Simulation summary

LDA predicts that O(F) (1-fold site) in a sheet of VF4 (6.25% O doping) has an ionization energy of 7.52 eV.
PBE+D3(BJ) gives the (010) face of ordered Sn0.5Ge0.5O2 (space group Cmmm) (thickness t = 6.6 Å) an ionization energy of 7.67 eV.
LDA predicts that the (100) face of InSc2YN4 (space group I4/mmm) (thickness t = 7.0 Å) has an ionization energy of 4.11 eV.
PBEsol gives the (010) face of ordered In0.5Al0.5P (space group Pmc2_1) (thickness t = 6.9 Å) an ionization energy of 5.45 eV.